{"compound": "Lu3GeNb3WO16", "space_group": "P1, #1", "method": "r2SCANh", "formation energy from the elements [eV per atom]": -3.02}
{"compound": "Nd2WO6", "space_group": "I4_1/acd, #142", "method": "r²SCAN", "formation energy from the elements [eV per atom]": -3.20, "expt.": "Nd2WO6 (C2/c): formation enthalpy -2831 kJ/mol, or -3.26 eV/atom"}
{"compound": "Cs2AuSi", "space_group": "I-42m, #121", "method": "r²SCAN", "formation energy from the elements [eV per atom]": -0.21}
{"compound": "LaB2C2", "space_group": "P4/mbm", "method": "GGA-PBEsol", "formation energy from the elements [eV per atom]": -0.47}
{"compound": "CsHf25C20Sb10", "space_group": "C2/m, #12", "method": "r2SCAN+rVV10", "formation energy from the elements [eV per atom]": -0.96}
{"compound": "K2AlAsS", "space_group": "Pbam, #55", "method": "HSE06+D3", "formation energy from the elements [eV per atom]": -1.03}
{"compound": "Ba5Sr2O5(O2)2", "space_group": "I4/mmm, #139", "method": "HSEsol", "formation energy from the elements [eV per atom]": -2.43}
{"compound": "TaNb2Pb", "space_group": "P4/nmm, #129", "method": "r2SCAN+rVV10", "formation energy from the elements [eV per atom]": 0.11}